First-principles data

crystal & symmetry & system & functional & computed band gap Eg [eV] \\
\hline
SnSiO₄ & F-43m & - & r2SCAN+D3(BJ)-ATM & 3.8 \\
MgZn7O8 & Pm & -1.6% uniaxial strain along [010] & r2SCAN+D3(BJ) & 1.4 \\